DFT results

Within r2SCAN + T-matrix and Boltzmann transport, Se on N's site in beta-Si3N4 in P63/m (2c (on the threefold axis) N site, charge -1, no free-carrier scattering, 1e20 defects/cm³, averaged over directions) (remark: this method missed its lab check on dopants that give free carriers; the defect's scattering is probably a little low; may not be converged in the phonon mesh; this method makes the pure crystal's conductivity far too high) is found to have an added thermal resistivity at 300 K of 8.6 m K/kW.